According to RPBE//r2SCAN+rVV10, the removal of one surface atom as SiF2(g) on initially bare Si(111), with adatoms and rest atoms (2×2), after adsorbing 1.3 F per nm² (1.53 nm² cell) (remark: not checked against measurements; an upper bound) has a minimum removal energy over the sites sampled, any ligands coming from the surface of 3.08 eV.
According to RPBE//r2SCAN+rVV10, the removal of one surface atom as CH4(g) on initially unpassivated 4H-SiC(11-20) with 7.5 nm⁻² adsorbed H (cell area 1.07 nm²) (remark: not checked against measurements; an upper bound) has a minimum removal energy over the sites sampled, any ligands coming from the surface of 3.48 eV.
According to RPBE//r2SCAN+rVV10, the removal of one surface atom as WBr5(g) on initially bare W(110), after adsorbing 10.6 Br per nm² (0.85 nm² cell) (remark: not checked against measurements; an upper bound) has a minimum removal energy over the sites sampled, any ligands coming from the surface of 1.63 eV.
At the RPBE//r2SCAN+rVV10 level, the removal of one surface atom as H2O(g) on HF/fluorinated anatase TiO2(001) at 1.6 HF per nm², with 4.7 terminal F per nm² (cell area 1.28 nm²) (remark: not checked against measurements; a rebuilt layer, which a real surface needn't reach; an upper bound) shows a minimum removal energy over the sites sampled, any ligands coming from the surface of 0.59 eV.
According to r2SCAN+rVV10, the removal of one surface atom as Ru(g) on initially bare Ru(10-10), after adsorbing 13.1 S per nm² (0.92 nm² cell) (remark: not checked against measurements; a rebuilt layer, which a real surface needn't reach; an upper bound; r2SCAN+rVV10's magnetism here may be an artefact) has a minimum removal energy over the sites sampled, any ligands coming from the surface of 7.82 eV.
At the r2SCAN+rVV10 level, the removal of one surface atom as GeO(g) on Ge(110) whose top Ge atoms each carry one H, after 1.5 O per nm² have adsorbed (cell area 1.36 nm²) (remark: not checked against measurements; an upper bound) shows a minimum removal energy over the sites sampled, any ligands coming from the surface of 3.73 eV.
At the HSE06//r2SCAN+rVV10 level, the removal of one surface atom as H2O(g) on initially bare rutile SnO2(110), after adsorbing 7.0 HF per nm² (1.29 nm² cell) (remark: not checked against measurements; an upper bound; sensitive to the slab's thickness) shows a minimum removal energy over the sites sampled, any ligands coming from the surface of 0.75 eV.
According to r2SCAN+rVV10, the removal of one surface atom as SiBr4(g) on rearranged form of bare C54-TiSi2(001), after adsorbing 11.5 Br per nm² (cell area 1.57 nm²) (remark: not checked against measurements; a rebuilt layer, which a real surface needn't reach; an upper bound) has a minimum removal energy over the sites sampled, any ligands coming from the surface of 1.35 eV.
According to HSE06//r2SCAN+rVV10, the removal of one surface atom as GeCl4(g) on initially bare rutile GeO2(110), after replacing 1.9 O per nm² by 2 Cl each (1.07 nm² cell) (remark: not checked against measurements; an upper bound; sensitive to the slab's thickness) has a minimum removal energy over the sites sampled, any ligands coming from the surface of 1.92 eV.
According to r2SCAN+rVV10, the removal of one surface atom as Ti(g) on initially bare TiN(100), after adsorbing 5.6 S per nm² (0.71 nm² cell) (remark: not checked against measurements; a rebuilt layer, which a real surface needn't reach; an upper bound) has a minimum removal energy over the sites sampled, any ligands coming from the surface of 8.76 eV.
According to RPBE//r2SCAN+rVV10, the removal of one surface atom as H2O(g) on hydroxylated m-HfO2(001) (7.6 bridging OH/nm²) after adsorption of 0.9 HCl/nm² (cell area 1.05 nm²) (remark: not checked against measurements; an upper bound) has a minimum removal energy over the sites sampled, any ligands coming from the surface of 0.84 eV.
At the HSE06//r2SCAN+rVV10 level, the removal of one surface atom as CCl(g) on diamond(100)-(2×1), with one H on each dimer atom, after replacing 4.0 H per nm² by Cl (1.01 nm² cell) (remark: not checked against measurements; an upper bound) shows a minimum removal energy over the sites sampled, any ligands coming from the surface of 9.51 eV.
At the r2SCAN+rVV10 level, the removal of one surface atom as AuF3(g) on initially unpassivated gold (111) surface with fluorine adsorbed to an areal density of 10.3 atoms/nm² (cell area 0.87 nm²) (remark: not checked against measurements; a rebuilt layer, which a real surface needn't reach; an upper bound) shows a minimum removal energy over the sites sampled, any ligands coming from the surface of 3.40 eV.
At the r2SCAN+rVV10 level, the removal of one surface atom as CuBr(g) on initially clean Cu2O(111) with 7.3 adsorbed HBr molecules per nm² (cell area 1.24 nm²) (remark: not checked against measurements; a rebuilt layer, which a real surface needn't reach; an upper bound) shows a minimum removal energy over the sites sampled, any ligands coming from the surface of 2.49 eV.
At the r2SCAN+rVV10 level, the removal of one surface atom as AsF3(g) on initially bare GaAs(110), after adsorbing 8.9 F per nm² (1.35 nm² cell) (remark: not checked against measurements; a rebuilt layer, which a real surface needn't reach; an upper bound) shows a minimum removal energy over the sites sampled, any ligands coming from the surface of 3.61 eV.
According to rev-vdW-DF2//r2SCAN+rVV10, the removal of one surface atom as CuF(g) on initially unpassivated copper (100) surface with fluorine adsorbed to an areal density of 11.8 atoms/nm² (cell area 1.01 nm²) (remark: not checked against measurements; a rebuilt layer, which a real surface needn't reach; an upper bound) has a minimum removal energy over the sites sampled, any ligands coming from the surface of 2.78 eV.
At the r2SCAN+rVV10 level, the removal of one surface atom as SiBr3(g) on Br-covered buckled-dimer Si0.5Ge0.5(100)-p(2×2) (9.8 Br per nm², starting from the bare surface) (cell area 1.23 nm²) (remark: not checked against measurements; a rebuilt layer, which a real surface needn't reach; an upper bound; one random arrangement of the alloy) shows a minimum removal energy over the sites sampled, any ligands coming from the surface of 2.58 eV.
At the HSE06//r2SCAN+rVV10 level, the removal of one surface atom as PO(g) on initially bare InP(110), after adsorbing 4.1 O per nm² (1.47 nm² cell) (remark: not checked against measurements; a rebuilt layer, which a real surface needn't reach; an upper bound) shows a minimum removal energy over the sites sampled, any ligands coming from the surface of 4.86 eV.
At the rev-vdW-DF2//r2SCAN+rVV10 level, the removal of one surface atom as GaF3(g) on GaN(10-10), with one F on each top Ga and one H on each top N, after adsorbing 8.1 HF per nm² (0.99 nm² cell) (remark: not checked against measurements; a rebuilt layer, which a real surface needn't reach; an upper bound) shows a minimum removal energy over the sites sampled, any ligands coming from the surface of 2.23 eV.
At the RPBE//r2SCAN+rVV10 level, the removal of one surface atom as Ni(g) on (010) face of orthorhombic NiSi (Pnma, b shortest), initially bare, with nitrogen adsorbed at an areal density of 14.2 atoms nm⁻² (cell area 1.13 nm²) (remark: not checked against measurements; a rebuilt layer, which a real surface needn't reach; an upper bound; the starting surface has a lower form) shows a minimum removal energy over the sites sampled, any ligands coming from the surface of 4.15 eV.
According to rev-vdW-DF2//r2SCAN+rVV10, the removal of one surface atom as ZnCl2(g) on initially bare amorphous InGaZnO4 slab with 7.7 O/nm² removed and 2 Cl added in place of each (cell area 1.16 nm²) (remark: not checked against measurements; a rebuilt layer, which a real surface needn't reach; an upper bound; one patch of a glass that a learned potential made) has a minimum removal energy over the sites sampled, any ligands coming from the surface of 1.30 eV.
At the r2SCAN+rVV10 level, the removal of one surface atom as ZrI(g) on ZrN(100) surface carrying 7.2 adsorbed iodine atoms per nm², with no adsorbates beforehand (cell area 0.84 nm²) (remark: not checked against measurements; an upper bound) shows a minimum removal energy over the sites sampled, any ligands coming from the surface of 7.47 eV.